Formula, Space group, Theory, Result
La8InGa2, C2/m, r2SCAN, mean Bader charge (La) 0.65 e; mean Bader charge (In) -1.69 e; mean Bader charge (Ga) -1.74 e
La3Rh2Cu2Si4, Immm, r2SCAN, states at the Fermi level per eV per atom of its element (La 5d) 0.64; states at the Fermi level per eV per atom of its element (La 4f) 0.098; states at the Fermi level per eV per atom of its element (Rh 4d) 0.67; states at the Fermi level per eV per atom of its element (Cu 3d) 0.14; states at the Fermi level per eV per atom of its element (Si 3p) 0.58
PtAu2Zn7, P3m1, r2SCAN, states at the Fermi level per eV per atom of its element (Pt 5d) 0.16; states at the Fermi level per eV per atom of its element (Au 5d) 0.050; states at the Fermi level per eV per atom of its element (Zn 3d) 0.006
HfPd9Bi2 intermetallic, P4/mmm, r2SCAN, permittivity at 633 nm (ε1) 2.6; permittivity at 633 nm (ε2) 33
AgAlGeTe4, I-4, r2SCAN+rVV10, hole mass (in the ab plane) 0.46 m_e; hole mass (along c) 0.55 m_e
BaSc4Al5 intermetallic, P4/mmm, r2SCAN, interband ε2 (0.5 eV) 28; interband ε2 (0.75 eV) 26; interband ε2 (1 eV) 28; interband ε2 (1.25 eV) 31; interband ε2 (1.5 eV) 29; interband ε2 (2 eV) 24
VP2O6, C2/c, HSE06, sizes of the largest moments within atomic spheres (V) 2.25 μB
BaPu(BO3)2, R-3, r2SCAN, hole mass (in the ab plane) 5.8 m_e
ThIBr3, C2/m, r2SCAN+rVV10, "band centre from the valence band top (filled shells, Br 4p) -1.69 eV"
C2H3N, P2_1/c, r2SCAN+rVV10, mean Bader basin volume (C) 9.7 Å³; mean Bader basin volume (H) 5.7 Å³; mean Bader basin volume (N) 21.1 Å³
YPt3Zn2 intermetallic, P6_3/mmc, r2SCAN, shear modulus 45.1 GPa; Young's modulus 123 GPa; Poisson ratio 0.36; density 13.2 g/cm³; hydrostatic bulk modulus 146 GPa; universal anisotropy index 0.13
Hg3H2As2O8, C2/c, r2SCAN+rVV10, "electrons per atom (filled shells, Hg 5d) 9.9; band centre from the valence band top (filled shells, Hg 5d) -5.05 eV; electrons per atom (filled shells, H 1s) 0.4; band centre from the valence band top (filled shells, H 1s) -7.60 eV; electrons per atom (filled shells, As 4s) 0.5; band centre from the valence band top (filled shells, As 4s) -9.38 eV"
Ba2Zn6Sn3, P-62m, r2SCAN, states at the Fermi level 0.24 per eV per atom
gold ruthenium fluoride (AuRuF6), R-3, r2SCAN, gap slope with pressure -59.2 meV/GPa; calculated gap slope with log volume 1.21 eV; calculated least direct gap slope with log volume 1.20 eV; log moment slope with log volume 0.02; hydrostatic bulk modulus 20.4 GPa
cesium potassium uranium selenide (CsKUSe4), Cmcm, r2SCAN+rVV10, energy above hull 90 meV/atom; cohesive energy 3.96 eV/atom; density 4.84 g/cm³; formation energy with spin-orbit coupling -1.335 eV/atom
manganese tantalum germanide (Mn2TaGe), I4/mmm, r2SCAN, plasma frequency 3.14 eV; rms Fermi velocity 3.05 ×10⁵ m/s; resistivity times mean free path 15.9 ×10⁻¹⁶ Ω m²; lowest plasma frequency 3.01 eV; highest plasma frequency 3.40 eV; resistivity times mean free path along best axis 13.8 ×10⁻¹⁶ Ω m²